Computed values

4H-SiC, F-vacancy pair (F_i–V_Si), 4H polytype, charge 0, spin 3/2, on the hexagonal site of Si, about Cs symmetry, nucleus: F with 1 C at 1.44 Å, part of the defect, 2.45 Å from the atom with the most spin / DD-PBE0 on HSE06 geometries (remark: a state with opposed spins is lower; not HSE06's ground state) / ¹⁹F isotropic hyperfine interaction A_iso: 356 MHz / ¹⁹F dipolar hyperfine coupling T (A∥ = A_iso + 2T): -18.6 MHz / integrated spin magnetization in the atom's Voronoi volume: 0.132 electrons